Computed values

## In-Ga-O in the amorphous phase (In:Ga at. ratio 3:1), In atom (with a share of the trapped electrons; neighbours O at 2.16, 2.26, 2.29 and 2.44 Å; nearest metal Ga at 2.71 Å; 1.89 Å from the defect) at an O vacancy (charge 0; the missing O was bonded to 1 In and 2 Ga; nearest metals Ga at 1.5 Å, In at 1.9 Å, Ga at 2.4 Å, Ga at 2.7 Å and Ga at 3.5 Å)
r²SCAN results
remark: not checked against measurements; a learned potential made the glass; with the core hole its sign may differ
initial-state In 1s binding-energy shift (relative to its element's mean in the defect-free film): 0.32 eV
initial-state In 1s binding-energy shift (relative to the same atom without the defect): 0.12 eV

## amorphous phase of In-Ga-Zn-O with 1:3:2 cation stoichiometry, Ga atom (neighbours O at 1.81, 1.88, 1.92 and 1.92 Å; H at 2.00 Å; nearest metal Ga at 2.86 Å; 1.89 Å from the defect) at an O vacancy holding one H (charge 0; as H on metal; the missing O was bonded to 3 Ga; nearest metals Ga at 1.9 Å, Ga at 1.9 Å, Ga at 2.5 Å, Ga at 3.3 Å and Ga at 3.3 Å)
HSE06 on r2SCAN geometries results
remark: a learned potential made the glass; this form is never the stable one in HSE06
net s spin on the atom (in its PAW sphere): 0.003 electrons
net p spin on the atom (in its PAW sphere): 0.004 electrons
net d spin on the atom (in its PAW sphere): 0.001 electrons

## gas-phase dissociative ionization e⁻ + SiMe2(NCO) → SiMe(NCO) + CH3⁺ + 2 e⁻
B2GP-PLYP-D3(BJ)//ωB97X-D3(BJ) results
remark: not checked against measurements
thermochemical threshold energy at 0 K: 12.19 eV

## am-In2O3, In atom (neighbours O at 2.09, 2.12, 2.20 and 2.20 Å; H at 1.73 Å; nearest metal In at 3.07 Å; 1.73 Å from the defect) at interstitial H (charge -1; as H on metal; nearest metals In at 1.7 Å, In at 2.0 Å, In at 3.0 Å, In at 3.1 Å and In at 3.1 Å)
r²SCAN results
remark: such values missed their lab check, which had only other elements; a learned potential made the glass; usually not the lowest form at this charge; includes a lasting rearrangement of the glass
quadrupole coupling C_Q of ¹¹⁵In: -193 MHz
field-gradient asymmetry η: 0.06

## W/o-Hf0.5Zr0.5O2/W stack in short circuit ((001)-oriented Pca2_1 film, (110)-oriented metal), 8 cation planes thick, ordered alloy, bcc W strained to fit the film, single domain, polarization counted from cubic fluorite, with Si in place of all the outermost cations at its top interface, polarized away from the top interface, planes counted from the interface that the polarization points away from
r2SCAN+rVV10 results
remark: not checked against measurements; an interface reacted
mean cation Bader charge in cation plane 7: 2.66 e
mean cation Bader charge in cation plane 8: 2.29 e

## α-Al2O3, Al-site P, charge -3, spin 1/2, about C1 symmetry, nucleus: O with 3 Al at 1.77 to 1.83 Å, 2.38 Å from the atom with the most spin
r2SCAN on HSE06 geometries results
remark: this charge is never the stable one
quadrupole coupling eQVzz/h of ¹⁷O: 3.41 MHz
net spin on the atom (in its Voronoi cell): 0.085 electrons

## bare amorphous InGaZnO4, O atom (bonded to H and C, and to Zn of the surface; donating an H bond to O) of intact adsorbed iPrOH, coverage 0.86 per nm²
r2SCAN ΔSCF on r2SCAN+rVV10 geometries results
remark: not checked against measurements; one small patch, and a learned potential made the glass
core-level O 1s binding-energy shift (relative to O bonded to H and C in gaseous iPrOH): 0.20 eV
initial-state part of the O 1s shift (relative to O bonded to H and C in gaseous iPrOH): 2.21 eV
final-state (screening) part of the O 1s shift (relative to O bonded to H and C in gaseous iPrOH): -2.01 eV

## HF* dissociation to F* and H* on the Rh(211) surface
optB88-vdW//rev-vdW-DF2 results
remark: the same calculation in rev-vdW-DF2 missed its lab check
activation barrier from the adsorbed reactant: 0.43 eV
energy of the transition state relative to the gas-phase reactant: 0.07 eV